Computed values

At the vdW-DF2 level, a neutral Sr interstitial in Sr2AuGa4Ge3 (P-4m2) (40-atom cell, from the pure elements) (remark: doubtful: it includes the strain energy of another functional's geometry) shows a formation energy of 3.20 eV. According to hybrid DFT (HSE06), neutral tungsten on the titanium site (W_Ti) (site 1 of 2) in Ti2TaW2N5 (P3m1) (40 atoms per supercell, pure elements as reference) (remark: doubtful: it includes the strain energy of another functional's geometry) has a formation energy of 2.07 eV. At the SevenNet-0 (machine-learned potential) level, a neutral Sr interstitial in Sr2LaNbN4 (Pmn21) (32-atom cell, from the pure elements) shows a formation energy of 1.38 eV. At the SG4 level, a neutral Mo vacancy (8-fold site) in Ti2Mo4Si5 (C2/c) (44-atom cell, from the pure elements) (remark: doubtful: it includes the strain energy of another functional's geometry) shows a formation energy of 1.17 eV. According to hybrid DFT (HSE06), a neutral Ni-on-Ga antisite in MgRuNiGa (F-43m) (32-atom cell, from the pure elements) (remark: doubtful: it includes the strain energy of another functional's geometry) has a formation energy of 2.52 eV. At the PET-MAD-S 1.6 (machine-learned potential) level, a neutral interstitial carbon atom (C_i) in ZrBi (P4/nmm) (Zr-rich case, periodic cell with 32 atoms) (remark: doubtful) shows a formation energy of 0.73 eV. At the r2SCAN+D3(BJ)-ATM level, a neutral vacant mercury site (Va_Hg) (site 2 of 3) in Hg3Zn3Se2Te4 (Pmm2) (24 atoms per supercell, pure elements as reference) shows a formation energy of 1.07 eV. At the PET-OMat-S (machine-learned potential) level, a neutral vacant strontium site (Va_Sr) in Sr2NiH5 (I4mm) (32 atoms per supercell, pure elements as reference) shows a formation energy of 1.56 eV. At the DFT (PBEsol) level, a neutral O interstitial in CdZn7S7Se (P3m1) (48-atom cell, from the pure elements) shows a formation energy of -0.09 eV. According to DFT (PBEsol), a neutral vacant gallium site (Va_Ga) in InGaAl2N4 (I-42m) (32 atoms per supercell, pure elements as reference) has a formation energy of 7.54 eV. According to r2SCAN+D3(BJ)-ATM, a neutral interstitial hydrogen atom (H_i) in CaCuW2O8 (P-1) (36 atoms per supercell, pure elements as reference) (remark: doubtful: it includes the strain energy of another functional's geometry) has a formation energy of -0.55 eV. At the PET-OMAD-S (machine-learned potential) level, a neutral vacant indium site (Va_In) (10-fold site) in In10Sn4Bi (I4/m) (30 atoms per supercell, pure elements as reference) shows a formation energy of 0.26 eV.